Simulation summary

According to r2SCAN on HSE06 geometries, a S–Zr defect pair (SN–ZrAl) in wurtzite aluminum nitride (P6_3mc, no. 186) (charge +1, spin 1/2, about Cs symmetry, nucleus: Al with 3 N at 1.85 to 1.86 Å and 1 S at 2.20 Å, 3.83 Å from the atom with the most spin) (remark: the isotropic part lacks core polarization) has an isotropic ²⁷Al hyperfine coupling a of 36.1 MHz and an axial ²⁷Al hyperfine coupling b (A∥ = a + 2b) of 3.01 MHz. According to r2SCAN on HSE06 geometries, Y on Al's site next to Zn on Al's site in α-Al2O3 (R-3c) (charge +1, spin 1, about C1 symmetry, nucleus: Al with 6 O at 1.83 to 2.01 Å, 1.89 Å from the atom with the most spin) (remark: the isotropic part lacks core polarization) has an isotropic ²⁷Al hyperfine coupling a of -11.1 MHz and an axial ²⁷Al hyperfine coupling b (A∥ = a + 2b) of 0.46 MHz.